Calculated properties

| compound | symmetry | system | functional | result | expt. |
|---|---|---|---|---|---|
| HgCd2Te3 | #156 | - | r2SCAN | a 4.642 Å; lattice parameter c 22.71 Å | - |
| HfTi2BaO6 | #31 | Y replacing Ba (Y_Ba), 1-in-4 replacement | r2SCAN | substitution energy E_sub -0.52 eV | - |
| FeCu2SiSe4 | #42 | - | HSE06 | calculated max. energy gap near EF 2.021 eV; calculated gap between the highest occupied and lowest unoccupied levels 2.021 eV; highest spin moment of any atom 3.580 Bohr magnetons | - |
| SnRbCl3 | #11 | (100) face, t_film = 11.0 Å | HSE06 | mean nearest-neighbour distance 2.660 Å; geometric slab thickness excluding atomic radii 9.543 Å; shortest nearest-neighbor distance 2.473 Å | - |
| polar orthorhombic HfO2 | #29 | H replacing O (H_O) (4-fold site), x_H = 6.25% | HISS | calculated max. energy gap near EF 4.558 eV; calculated gap between the highest occupied and lowest unoccupied levels 1.322 eV; net μ_spin per cell 1 Bohr magnetons; highest spin moment of any atom 0.087 Bohr magnetons | undoped HfO2 (phase not stated): band gap = 5.6 eV |
| Ga2PdSr | #166 | (11-20) face, t_film = 10.8 Å | r2SCAN | E_vac − EF 3.68 eV | - |
| Al6CuRu3 | #5 | Fe replacing Cu (Fe_Cu), 1-in-4 replacement | BEEF-vdW | electronic DOS in a window of about ±0.4 eV centered on the Fermi energy 0.340 states/eV per atom | - |
| CrCs4Te4 | #121 | (110) face, t_film = 21.2 Å | r2SCAN | mean nearest-neighbour distance 3.120 Å; geometric slab thickness excluding atomic radii 20.81 Å; shortest nearest-neighbor distance 2.519 Å | - |
| YNi4GaAl2 | R-3m | (11-20) surface, 6.0 Å film | HSE06 | calculated VBM–CBM gap 0.00 eV | - |
| Mn2V6Ti | #12 | (100) face, t_film = 13.2 Å | PBEsol | electronic DOS in a window of about ±0.2 eV centered on the Fermi energy 1.176 states/eV per atom | - |
| Co8Fe | #139 | (100) face, t_film = 3.7 Å | HSE06 | calculated VBM–CBM gap 0.00 eV | - |
| GaAg3Ca3 | #2 | Hg replacing Ga (Hg_Ga), 1-in-4 replacement | LDA | electronic DOS in a window of about ±0.4 eV centered on the Fermi energy 0.569 states/eV per atom | - |